r2SCAN+rVV10 shifted to the HSE06 gap gives Cs2KNpCl6 (R-3m) a refractive index at 589 nm (E ⊥ c) of 1.61 and a c-axis refractive index at 589 nm of 1.64.